Calculated properties

compound & symmetry & functional & result \\
\hline
Ta$_3$S$_2$ & Aem2, #39 & r2SCAN & elongation of the Wulff shape 1.89; flatness of the equilibrium crystal shape 3.88; largest {hkl} Wulff area fraction 71 %; weighted surface energy γ̄ (Wulff shape) 0.47 J/m²; formation energy at a particle size of 5 nm -0.768 eV atom⁻¹; Wulff shape sphericity Ψ 0.58 \\
CsSr$_3$Nb$_8$O$_{16}$ & Pm, #6 & r2SCAN & elongation of the Wulff shape 1.02; flatness of the equilibrium crystal shape 2.36; largest {hkl} Wulff area fraction 53 %; weighted surface energy γ̄ (Wulff shape) 0.94 J/m²; formation energy at a particle size of 5 nm -2.657 eV atom⁻¹; Wulff shape sphericity Ψ 0.79 \\
Hg$_3$SeS$_2$ & Cc, #9 & r2SCAN+rVV10 & elongation of the Wulff shape 1.05; flatness of the equilibrium crystal shape 1.01; largest {hkl} Wulff area fraction 29 %; weighted surface energy γ̄ (Wulff shape) 0.35 J/m²; formation energy at a particle size of 5 nm -0.132 eV atom⁻¹; Wulff shape sphericity Ψ 0.92 \\
Ti$_3$NbN$_4$ & Pm$\bar{3}$m, #221 & r2SCAN & elongation of the Wulff shape 1; flatness of the equilibrium crystal shape 1; largest {hkl} Wulff area fraction 100 %; weighted surface energy γ̄ (Wulff shape) 1.49 J/m²; formation energy at a particle size of 5 nm -1.603 eV atom⁻¹ \\
YNb$_2$C$_3$ & P6$_3$/mmc, #194 & r2SCAN & elongation of the Wulff shape 1.3; flatness of the equilibrium crystal shape 1; largest {hkl} Wulff area fraction 49 %; weighted surface energy γ̄ (Wulff shape) 1.89 J/m²; formation energy at a particle size of 5 nm -0.282 eV atom⁻¹; Wulff shape sphericity Ψ 0.92 \\
Th2SnO5 & P4/nmm & r2SCAN & elongation of the Wulff shape 1; flatness of the equilibrium crystal shape 8.45; largest {hkl} Wulff area fraction 80 %; weighted surface energy γ̄ (Wulff shape) 0.30 J/m²; Wulff shape sphericity Ψ 0.48 \\
Sc3MoN4 & P2/c & r2SCAN+rVV10 & elongation of the Wulff shape 1; flatness of the equilibrium crystal shape 1.04; largest {hkl} Wulff area fraction 66 %; weighted surface energy γ̄ (Wulff shape) 1.71 J/m²; formation energy at a particle size of 5 nm -1.683 eV atom⁻¹; Wulff shape sphericity Ψ 0.81 \\
magnesium acetylide & P4$_2$/mnm, #136 & r2SCAN+rVV10 & elongation of the Wulff shape 1; flatness of the equilibrium crystal shape 1.58; largest {hkl} Wulff area fraction 49 %; weighted surface energy γ̄ (Wulff shape) 0.75 J/m²; formation energy at a particle size of 5 nm 0.398 eV atom⁻¹; Wulff shape sphericity Ψ 0.84 \\